Calculated properties

Crystal  Symmetry  Functional  Energy of mixing from CoFe and MnFe in the Pm-3m structure [meV/atom]
Mn-Co-Fe compound MnCo₂Fe₃  P-3m1, No. 164  PBEsol  46.17